Q: What does Boltzmann equation in r²SCAN give for ordered BeGeAs1.5P0.5 (space group C2)?
A: The share of the lattice thermal conductivity that is tunnelling between modes at 300 K by the Boltzmann equation in r2SCAN is 0.09 %, the ratio of the best direction's lattice thermal conductivity to the worst's at 300 K by the Boltzmann equation in r2SCAN is 1.03, the lattice thermal conductivity in its worst direction at 300 K by the Boltzmann equation in r2SCAN is 40.43 W/(m K), the mean width of the phonons, as a share of their frequency, in r2SCAN at 300 K is 0.3 % and the mean lattice thermal conductivity at 300 K by the Boltzmann equation in r2SCAN is 41.28 W/(m K).

Q: What does Boltzmann equation in r²SCAN+rVV10 give for ordered LiIn0.5Al0.5Se2 (space group I-4)?
A: The share of the lattice thermal conductivity that is tunnelling between modes at 300 K by the Boltzmann equation in r2SCAN is 1.00 %, the ratio of the best direction's lattice thermal conductivity to the worst's at 300 K by the Boltzmann equation in r2SCAN is 1.38, the lattice thermal conductivity in its worst direction at 300 K by the Boltzmann equation in r2SCAN is 6.03 W/(m K), the mean width of the phonons, as a share of their frequency, at 300 K by the Boltzmann equation in r2SCAN is 1.10 % and the mean lattice thermal conductivity at 300 K by the Boltzmann equation in r2SCAN is 6.80 W/(m K).

Q: What does Boltzmann equation in r²SCAN+rVV10 give for half-Heusler TiNiSn?
A: The share of the lattice thermal conductivity that is tunnelling between modes at 300 K by the Boltzmann equation in r2SCAN is 0.00 %, the ratio of the best direction's lattice thermal conductivity to the worst's at 300 K by the Boltzmann equation in r2SCAN is 1.00, the lattice thermal conductivity in its worst direction at 300 K by the Boltzmann equation in r2SCAN is 18.60 W/(m K), the mean width of the phonons, as a share of their frequency, at 300 K by the Boltzmann equation in r2SCAN is 0.50 %, the mean lattice thermal conductivity at 300 K by the Boltzmann equation in r2SCAN is 18.60 W/(m K) and the mean lattice thermal conductivity in r2SCAN with dispersion forces at 300 K in grains of 20 nm is 4.42 W/(m K).
In the lab, it shows a thermal conductivity of 8 W/(m K) (half-Heusler, polycrystal, 298 K, approximate, total, arc melted and annealed, steady state).

Q: What does Boltzmann equation in r²SCAN give for K2Zn3SiAs4 (space group C222)?
A: The share of the lattice thermal conductivity that is tunnelling between modes at 300 K by the Boltzmann equation in r2SCAN is 14.89 %, the ratio of the best direction's lattice thermal conductivity to the worst's at 300 K by the Boltzmann equation in r2SCAN is 2.96, the lattice thermal conductivity in its worst direction at 300 K by the Boltzmann equation in r2SCAN is 0.61 W/(m K), the mean width of the phonons, as a share of their frequency, at 300 K by the Boltzmann equation in r2SCAN is 3.81 %, the mean lattice thermal conductivity at 300 K by the Boltzmann equation in r2SCAN is 1.37 W/(m K) and the mean lattice thermal conductivity in r2SCAN at 300 K in grains of 50 nm is 1.1 W/(m K).